First-principles data

Task: estimate the r2SCAN result for Ca$_{4}$TiGe$_{3}$N$_{8}$ (space group P$\bar{4}$, #81).
Answer: volume 13 Å³ per atom

Q: What does r2SCAN+rVV10 give for Si$_{7}$AsH$_{7}$ (space group P1, #1)?
A: The density-of-states mass of the electrons is 0.86 mₑ, the electron mass in the lightest direction is 0.21 mₑ, the electron mass in the heaviest direction is 3.66 mₑ, the electrons' distance to the next band at their edge is 0.62 eV, the density-of-states mass of the holes is 0.84 mₑ and the hole mass in the heaviest direction is 3.78 mₑ.

Q: What does r2SCAN give for BaAg2SnS4 (space group I222)?
A: The calculated band gap is 0.8 eV.
Measurements on it find a band gap of 1.77 eV (orthorhombic, single crystal).

Q: What does r2SCAN give for SrCu2O2 (space group Fmmm)?
A: The density is 6.09 g/cm³, the energy above competing phases is 184 meV/atom and the cohesive energy is 4.42 eV/atom.
Measurements on SrCu2O2 (I41/amd) find a density of 5.54 g/cm³ (single crystal, X-ray density, X-ray diffraction).

Q: What does r2SCAN+rVV10 give for MgAlAsTe (space group P3m1, #156)?
A: The formation energy is -0.6 eV per atom.

Q: What does r2SCAN+rVV10 give for RbC4H (space group R-3m)?
A: The volume is 16 Å³ per atom.

Q: What does r2SCAN give for TaTe3 (space group P21/m)?
A: The spin polarisation of the current, negative for the minority spin is 0.0 %, the lowest plasma frequency of any direction is 0.99 eV, the highest plasma frequency of any direction is 5.45 eV, the resistivity times mean free path is 30.2 10⁻¹⁶ Ω m², the resistivity times mean free path, along the best axis is 14.2 10⁻¹⁶ Ω m² and the resistivity times mean free path, along the worst axis is 226.1 10⁻¹⁶ Ω m².

Task: estimate the isotropic Eliashberg theory in PBEsol result for CuPSe$_{3}$ (space group P$\bar{3}$1m, #162).
Answer: superconducting temperature by isotropic Eliashberg theory 5.8 K

Q: What does r2SCAN+rVV10 give for LiSi$_{7}$S (space group P$\bar{3}$m1, #164)?
A: The magnetic moment is 0.0 μB per atom.

Task: estimate the r2SCAN result for YB2C (space group R-3m).
Answer: magnetic moment 0.0 μB per atom

Task: estimate the Boltzmann equation in PET-MAD, on a structure that the potential relaxed and DFT didn't result for Cs$_{2}$MgSiO$_{4}$ (space group Cmc2$_{1}$, #36) (temperature: 300).
Answer: mean lattice thermal conductivity at 300 K by the Boltzmann equation in a learned potential 1.47 W/(m K), lattice thermal conductivity in its best direction at 300 K by the Boltzmann equation in a learned potential 2.20 W/(m K), lattice thermal conductivity in its worst direction at 300 K by the Boltzmann equation in a learned potential 0.72 W/(m K), ratio of the best direction's lattice thermal conductivity to the worst's at 300 K by the Boltzmann equation in a learned potential 3.06, mean lattice thermal conductivity with one isotope of each element at 300 K by the Boltzmann equation in a learned potential 1.48 W/(m K) and mean width of the phonons, as a share of their frequency, at 300 K by the Boltzmann equation in a learned potential 3.4 %

Task: estimate the r2SCAN+rVV10 result for Cs$_{2}$TeO$_{3}$ (space group P321, #150) (remark: without LO-TO splitting).
Answer: highest zone-center phonon 767 cm⁻¹

Q: What does a calculation of effective masses (r2SCAN on HSE06's structure, without spin-orbit coupling) give for ZnGeN2 (space group I-42d)?
A: The hole mass in the lightest direction is 0.62 mₑ, the hole mass in the heaviest direction is 1.08 mₑ, the holes' distance to the next band at their edge is 0.17 eV, the electrons' least distance to the next band, among the states near their edge is 1.55 eV and the holes' least distance to the next band, among the states near their edge is 0.09 eV.

Task: estimate the an independent-particle absorption spectrum (r2SCAN, shifted to HSE06's gap) result for BeWO$_{4}$ (space group I4$_{1}$/amd, #141).
Answer: electronic permittivity by independent particles 5.77, long-wave birefringence by independent particles 0.076, long-wave refractive index by independent particles 2.40, birefringence at 589 nm, if that lies below the direct gap 0.105, refractive index at 589 nm, if that lies below the direct gap 2.50 and spread of the onset of absorption between polarisations 0.09 eV

Task: estimate the r2SCAN result for WC-type ZrTe.
Answer: density 7.49 g/cm³, energy above competing phases -38 meV/atom, cohesive energy 5.02 eV/atom and states at Fermi level 0.12 per eV per atom

Q: What does PBEsol give for NaPtB (space group P$\bar{6}$m2, #187)?
A: The density is 7.58 g/cm³ and the states at Fermi level is 0.30 per eV per atom.